Calculated properties

[rVV10] lutetium oxide bromide, 2D slab, bilayer, one layer rotated by 180°, Br directly above O: electron affinity = 3.51 eV
[rVV10] SrH2S2, 2D slab, bilayer, 0° twist, H atop S: electron affinity = 1.80 eV
[HSE06@PBE] Ag2BrI, 2D slab, bilayer, one layer rotated by 180°, I at the hollow site (remark: doubtful): electron affinity = 4.50 eV
[r2SCAN+D3(BJ)] Ga2TeSe, 2D slab (remark: doubtful): electron affinity = 3.61 eV